Calculated properties

We ran rev-vdW-DF2//r²SCAN+rVV10 on the etch step (*O)3SiCl + Cl2(g) → (*O)2SiCl2 + *OCl (Cl2 breaking the Si-O back bond) on α-cristobalite SiO2(101) with 4.9 Cl per nm² (1.63 nm² cell) (remark: not checked against measurements) and found that its pre-reaction adsorption energy (negative = favorable) is -0.25 eV, its energy of the product state with respect to the non-interacting reactants is 2.04 eV and its ΔE_rxn (separated reactants → product, best site found) is 2.00 eV.
When the etch step SF6(g) → 4 F (each on 1 Si) + SF2 (on 1 C) (SF6 breaking its S-F bond) on bare 4H-SiC(11-20) (1.07 nm² cell) is calculated with rev-vdW-DF2//r²SCAN+rVV10 (remark: not checked against measurements), the pre-reaction adsorption energy, negative for a bound state is -0.23 eV.
When the reaction O-Ti(OiPr)3* + H2O → O-Ti(OH)(OiPr)2* + iPrOH (co-reactant's ligand exchange; following O-H* + Ti(OiPr)4 → O-Ti(OiPr)3* + iPrOH; the grafted Ti is bonded to two O of the surface) on monoclinic ZrO₂(-111) bearing 4.5 bridging OH per nm² (hydroxylated) (1.33 nm² cell) is calculated with rev-vdW-DF2//r²SCAN+rVV10 (remark: not checked against measurements), the adsorption energy prior to reaction (negative values indicate binding) is -0.55 eV, the final-state energy with the by-product desorbed, referenced to the isolated reactants is 0.29 eV, the reaction energy at the best site found, after byproduct desorption and relative to the separated reactants is 0.17 eV, the energy of the adsorbed products relative to the separated reactants, prior to desorption is 0.20 eV and the gaseous product desorption energy is 0.09 eV.
We ran rev-vdW-DF2//r²SCAN+rVV10 on the etch step *TiF3 + HF(g) → *TiF3-F + H (on 1 OH) (HF splitting its H-F bond; once the site has reacted with 3 HF) on anatase TiO₂(001) without adsorbates (1.28 nm² cell) (remark: not checked against measurements; the surface is metastable, as it has a lower form) and found that its pre-reaction adsorption energy, negative for a bound state is -0.57 eV and its reaction energy ΔEr from the isolated reactants to the product is -0.64 eV.
We ran RPBE//r²SCAN+rVV10 on the reaction GaCl3(g) → GaCl2* + Cl* (dissociative adsorption; GaCl2 goes to the As atom and Cl to the Al atom) at two bonded surface atoms (bare Al and bare As) on bare AlAs (110) surface (1.36 nm² cell) (remark: not checked against measurements) and found that its adsorption energy prior to reaction (negative values indicate binding) is -1.43 eV.
We ran rev-vdW-DF2//r²SCAN+rVV10 on the etch step (*Ge)2(*GeH)Ge(OH) + HBr(g) → (*Ge)2(*GeH)GeBr + H2O(g) (HBr replacing OH) on Ge(100)-(2×1), with one OH and one H on each dimer, and every OH on the same side of the row (at the Ge that starts bonded to O at 1.80, Ge at 2.44, Ge at 2.45 and Ge at 2.52 Å, whose 1.80 Å bond breaks, 1.28 nm² cell) (remark: not checked against measurements; a proton is already shared or passed in the adsorbed state) and found that its pre-reaction adsorption energy (negative = favorable) is -1.01 eV.
When the etch step (*Si)3Si(OH) + HBr(g) → (*Si)3SiBr + H2O(g) (HBr replacing OH) on OH/Si(111) at 1 ML coverage (one OH on every topmost Si) (1.15 nm² cell) is calculated with HSE06-D3(BJ)//r²SCAN+rVV10 (remark: not checked against measurements; a proton is already shared or passed in the adsorbed state), the pre-reaction adsorption energy (negative = favorable) is -0.66 eV.
We ran r²SCAN+rVV10 on the ligand transfer F* + Zn(acac)2 → acac* + ZnF(acac), which hands acac to a top Zn atom (originally bonded to 4 F and 1 O) on fluorinated wurtzite ZnO(10-10), with 11.9 F per nm² (1.34 nm² cell) (remark: not checked against measurements; the surface is metastable, as it has a lower form) and found that its pre-reaction adsorption energy, negative for a bound state is -1.53 eV, its energy change of reaction, separated reactants to products after desorption is 0.05 eV, its ΔE_rxn (separated reactants → adsorbed products, before desorption) is -2.16 eV, its E_des of the gaseous product is 2.21 eV and its overall reaction energy for the lowest-energy surface structure found, separated reactants to separated products is -0.25 eV.